DFT results

| compound | space group | theory | calculated lowest direct energy gap at the G0W0 level including spin–orbit interaction [eV] | calculated difference between the direct and fundamental band gaps (G0W0+SOC) [eV] |
|---|---|---|---|---|
| orthorhombic barium orthosilicate | Pnma, orthorhombic | G0W0@r²SCAN (with r²SCAN's spin-orbit coupling added) | 7.47 | 0.00 |
| tetragonal BaAtI | P4/nmm, tetragonal | G0W0@r²SCAN (with r²SCAN's spin-orbit coupling added) | 3.99 | 0.00 |